Calculated properties

We ran ωB97M-V/C-PCM//B3LYP-D4 on the silicon nitride wet-etch step in which aqueous HF with H$_3$PO$_4$ breaks the Si-N bond of the model cluster Si(NHSiH$_3$)$_2$F-NHSiH$_3$ (associative mechanism, 3 additional explicit waters, preformed etchant complex at 1 mol/L) (remark: this method missed its lab check) and found that its relative Gibbs energy of intermediate 1 (adduct, 25 °C, separated reactants = 0) is -1.6 kJ/mol and its TS2 free energy referenced to the free reactants (H-transfer step, T = 25 °C) is 11.9 kJ/mol.
We ran PBE0-D3(BJ)/SMD//B3LYP-D4 on aqueous H$_3$PO$_4$ attack on the Si-O bond of the SiF-O corner site of a Si$_4$O$_6$ cage whose remaining corners carry H (model of SiO$_2$) (3 extra explicit H2O, [etchant] = 1 M, associative pathway) (remark: this method missed its lab check) and found that its relative Gibbs energy of intermediate 1 (adduct, 25 °C, separated reactants = 0) is 13.9 kJ/mol.
We ran r2SCAN-D4/SMD//B3LYP-D4 on the Si–N bond-breaking reaction between H$_3$PO$_4$ and SiF$_3$-NHSiH$_3$ (silicon nitride in the cluster approximation) under aqueous conditions (3 extra explicit H2O, [etchant] = 1 M, associative pathway) (remark: this method missed its lab check) and found that its relative Gibbs energy of intermediate 1 (adduct, 25 °C, separated reactants = 0) is 4.6 kJ/mol.
We ran ωB97M-V/C-PCM//B3LYP-D4 on the aqueous cleavage of the Si-Si bond of SiHF2-SiH3 (a cluster model of silicon) by NH2O⁻ (3 further explicit waters, etchant at 1 mol/L, associative path) (remark: this method missed its lab check) and found that its relative Gibbs energy of intermediate 1 (adduct, 25 °C, separated reactants = 0) is -66.6 kJ/mol, its free energy of intermediate 2 (an adduct) with respect to the isolated reactants at 25 °C is -24.6 kJ/mol, its Int3 adduct free energy vs. free reactants (25 °C) is -42.6 kJ/mol, its Gibbs energy of the fourth transition state relative to the separated reactants (Si-Si breaks, 25 °C) is -32.4 kJ/mol, its free energy of the fourth intermediate referenced to the isolated reactants, bond broken with a new group on the centre, T = 25 °C is -70.7 kJ/mol and its Gibbs free energy of TS5 (H transfer) relative to the separated reactants at 25 °C is -66.5 kJ/mol.
When the aqueous cleavage of the P-O bond of PO(OH)2-OPO(OH)2 (a cluster model of phosphosilicate glass) by HF with H3O⁺ (3 further explicit waters, etchant at 1 mol/L, its parts already together, associative path) is calculated with r2SCAN-D4/SMD//B3LYP-D4 (remark: this method missed its lab check), the relative Gibbs energy of intermediate 1 (adduct, 25 °C, separated reactants = 0) is 29.9 kJ/mol.
We ran ωB97M-V/SMD//B3LYP-D4 on the aqueous cleavage of the Si-N bond of SiCl(OH)2-NHSiH3 (a cluster model of nitride with leftover Cl) by F⁻ (3 extra explicit H2O, [etchant] = 1 M, associative pathway) (remark: this method missed its lab check) and found that its relative Gibbs energy of intermediate 1 (adduct, 25 °C, separated reactants = 0) is -16.6 kJ/mol, its TS2 free energy referenced to the free reactants (H-transfer step, T = 25 °C) is 60.5 kJ/mol, its free energy of intermediate 2 (an adduct) with respect to the isolated reactants at 25 °C is 52.8 kJ/mol and its relative Gibbs energy of TS3 (Si-N scission, 25 °C, separated reactants = 0) is 62.1 kJ/mol.